cubic RbCl(110)/rhombohedral NaTmS2(10-14) junction / r²SCAN+rVV10 / work of separation (WoS) 0.390 J m-2 / shortest interatomic distance across the interface 2.80 Å / interface dipole barrier -1.26 eV
Fm-3m Ba2MgWO6(100) on Fd-3m Ge(100) / r²SCAN+rVV10 with HSE06 band edges / valence band discontinuity ΔEv (positive if higher in Ba2MgWO6) -3.21 eV / conduction band discontinuity ΔEc (positive if higher in Ba2MgWO6) 0.410 eV
orthorhombic MgGeN2(100)/tetragonal MgH2(101) junction / r²SCAN+rVV10 / work of separation (WoS) 1.64 J m-2 / shortest interatomic distance across the interface 1.02 Å / interface dipole barrier 0.419 eV
tetragonal BaO2(001) covered by zinc-blende BeTe(100) / r²SCAN+rVV10 with HSE06 band edges / valence band discontinuity ΔEv (positive if higher in BeTe) 2.12 eV / conduction band discontinuity ΔEc (positive if higher in BeTe) 0.648 eV
Fm-3m Li2S(111) on R-3m RbHoS2(0001) / r²SCAN+rVV10 with HSE06 band edges (remark: 4f levels left out) / valence band discontinuity ΔEv (positive if higher in Li2S) -2.13 eV / conduction band discontinuity ΔEc (positive if higher in Li2S) -0.961 eV
tetragonal LaOF(001)/orthorhombic Ba2PdF6(100) junction / r²SCAN+rVV10 / work of separation (WoS) 1.35 J m-2 / shortest interatomic distance across the interface 2.48 Å / interface dipole barrier 0.593 eV
tetragonal CdSnP2(100) contacted by hexagonal NbN(10-10) / r²SCAN+rVV10 with HSE06 band edges (remark: this method failed a lab check: a barrier's change between two metals on one substrate) / n-SBH 0.583 eV / p-SBH 0.616 eV
F-43m CdTe(100) on C2/m Al2O3(100) / r²SCAN+rVV10 with HSE06 band edges / valence band discontinuity ΔEv (positive if higher in CdTe) 3.37 eV / conduction band discontinuity ΔEc (positive if higher in CdTe) -1.98 eV
orthorhombic AlGaN2(010) [wurtzite (10-10)]/cubic KCl(100) junction / r²SCAN+rVV10 / work of separation (WoS) 0.414 J m-2 / shortest interatomic distance across the interface 2.51 Å / interface dipole barrier 1.72 eV
cubic TiW(110) [bcc (110)]/orthorhombic Rb2PtS2(011) junction / r²SCAN+rVV10 / shortest interatomic distance across the interface 2.35 Å / interface dipole barrier 2.96 eV
cubic TiN(100)/SiC(110) (F-43m) junction / r²SCAN+rVV10 / shortest interatomic distance across the interface 1.90 Å / interface dipole barrier -2.14 eV
R-3m Th3N4(0001) on Cm B4C(010) / r²SCAN+rVV10 with HSE06 band edges / valence band discontinuity ΔEv (positive if higher in Th3N4) 0.0269 eV / conduction band discontinuity ΔEc (positive if higher in Th3N4) -1.52 eV
TiO2(110) (P4_2/mnm)/tetragonal GeO2(110) junction, coincidence cell 2 / r²SCAN+rVV10 / work of separation (WoS) 2.42 J m-2 / shortest interatomic distance across the interface 1.90 Å / interface dipole barrier -1.11 eV
tetragonal NbAs(103)/cubic Gd2O3(110) junction / r²SCAN+rVV10 / shortest interatomic distance across the interface 1.96 Å / interface dipole barrier 2.46 eV
β-Al0.75In0.25GaO3/β-(Al0.75Ga0.25)2O3 interface, strained to β-Al0.5Ga1.5O3 (001) / a dielectric-dependent hybrid + spin-orbit coupling / conduction band discontinuity ΔEc (positive if higher in β-(Al0.75Ga0.25)2O3) 0.907 eV / calculated bandgap of β-Al0.75In0.25GaO3 5.58 eV / calculated bandgap of β-(Al0.75Ga0.25)2O3 6.75 eV
cubic KBr(100)/cubic SiC2N4(100) junction / r²SCAN+rVV10 / work of separation (WoS) 0.593 J m-2 / shortest interatomic distance across the interface 2.34 Å / interface dipole barrier -2.49 eV